Within DFT-PBEsol, the (11-20) surface of Li2PbF6 (space group P-31m) (5.0 Å film) is found to have an EA of 5.93 eV.